Calculated properties

orthorhombic Ti5Cu (space group Cmmm, No. 65) / SevenNet-0 (machine-learned potential) / formation energy -0.05 eV per atom
rhombohedral MgLa2MoO6 (space group R-3, No. 148), Va_La^0, 30-atom cell / r2SCAN+D3(BJ)-ATM / density of states within about 0.4 eV of the Fermi level 0.275 states/eV per atom / spin polarisation near the Fermi level 78.66 % / net spin moment of the cell 3 μB / largest spin moment on one atom 0.888 μB
(010)-oriented monoclinic La2WMoC3 surface (space group Cm, No. 8), 6.8 Å film / HSE06 / work function 2.77 eV
monoclinic ordered Cd0.5Zn0.5S0.875Te0.125 (space group Pm, No. 6), Va_Cd^0 (site 4 of 4), 32-atom cell / BEEF-vdW (remark: doubtful: the moment doesn't fit the electron count, so bands are partly filled on this k-mesh) / theoretical widest gap near the Fermi level 1.051 eV / theoretical gap between filled and empty levels 0.000 eV